Computed values

At the r2SCAN+rVV10 level, Pa3Al (space group Pm-3m) (partner: Al(001), face: (1 0 0)) shows a Wad on Al(001) (r²SCAN+rVV10) of 2.84 J m-2 and an adhesion-to-cohesion ratio for contact with aluminum (001) at the r²SCAN-rVV10 level of 1.16.
At the r2SCAN+rVV10 level, Sn(110) on an AlInN2(010) [wurtzite (10-10)] substrate, lattice match 2 (remark: this method failed a lab check: work of separation) shows a W_sep of 1.72 J m-2.